Calculated properties

WTeO6 (#148); RPA@r2SCAN; energy of mixing from TeO3 and WO3 in the R-3c structure: -0.818 meV/atom